formula, space group, case, functional, remark, forward hop barrier [eV]
W (wolfram), Im-3m, "single W self-diffusion hop by the vacancy mechanism, jump vector (0.5, 0.5, 0.5) in fractional coordinates, jump length 2.74 Å", r²SCAN, not checked against measurements, 1.99